Simulation summary

When RuCl₂(CO)₃* → RuCl(CO)₃* + Cl* on Ru(0001) is calculated with harmonic transition-state theory on optB88-vdW//rev-vdW-DF2 (remark: the same calculation in rev-vdW-DF2 missed its lab check on barriers; a ligand is bound by another atom than usual; it probably has a faster way to split; further bonds break past the saddle), the base-10 logarithm of the per-site reverse rate constant in s⁻¹ at 300 °C and unit coverages is 6.5. When the reaction N2O* → NO* + N* on Rh(111) precovered with 1.9 (Cp) per nm² (1.57 nm² cell) is calculated with harmonic transition-state theory on RPBE//rev-vdW-DF2, the base-10 logarithm of the per-site reverse rate constant in s⁻¹ at 300 °C and unit coverages is -3.0 and the log10(reaction probability per collision from the gas) at 300 °C, site blocking by the layer ignored is -6.6.